According to r2SCAN+rVV10, (Al, Ta) co-doped rutile TiO₂ with 1 Al and 1 Ta on Ti sites in 8 formula units (lowest-energy config. found, (001) film, ε_biaxial = -2%, SG Cm, ideal rutile axes a ≤ b) (remark: this method missed its lab check; the cell is polar, so this may be a frozen ferroelectric's response; r2SCAN+rVV10 missed a lab check of how strain shifts anatase's soft mode; undoped rutile TiO2 comes out much too soft) has an ω_soft (E ∥ a) of 115 cm⁻¹, a b-axis soft-mode frequency of 115 cm⁻¹, a soft TO mode frequency for E ∥ c of 134 cm⁻¹, a ratio of the soft-mode dielectric strength to the ionic permittivity along a of 0.39, a soft-mode share of the b-axis lattice permittivity of 0.39 and a fractional soft-mode contribution to ε_ion along c of 0.11.
At the DFT-r2SCAN level, oxygen vacancy near the a-Al₂O₃/a-InGa₃Zn₂O₈ interface (4.9 Å into the amorphous InGa3Zn2O8 from interface 1, total charge +1, reaction: H in the O vacancy → the vacancy + H on a nearby anion) (remark: one path at one site in one model; only H's modes are counted; not checked against measurements) shows a zero-point energy contribution to the forward reaction barrier for hydrogen (¹H) of -0.065 eV, a zero-point energy contribution to the forward reaction barrier for deuterium of -0.046 eV, a zero-point vibrational energy correction to the reverse activation barrier, ordinary hydrogen (¹H) of -0.212 eV, a ZPVE correction to the reverse reaction barrier with D of -0.150 eV, a change in reaction energy due to zero-point energy, for hydrogen of 0.147 eV and a zero-point energy contribution to ΔE of reaction, with deuterium of 0.104 eV.